According to r2SCAN, a Ga atom (bonded to 5 O; 2.41 Å from the defect) at interstitial H (charge +1; as a hydroxyl; nearest metals Zn at 2.3 Å, Ga at 2.4 Å, Zn at 2.4 Å, In at 2.6 Å and Zn at 2.7 Å) in a-InGaZnO4 model prepared by cooling at 3 K/ps (remark: such values missed their lab check; a learned potential made the glass) has a quadrupole coupling C_Q of ⁷¹Ga of 12.1 MHz and a field-gradient asymmetry η of 0.51.